Calculated properties

triclinic Pr5Si2O8(SeO3)3F (space group P-1), N_{O}, 2i site at (0.36, 0.67, 0.09) by HSE06 (remark: further charges may be stable; 4f levels left out) => E(-1/+1) - E_VBM 1.99 eV, E_CBM - E(-1/+1) 3.59 eV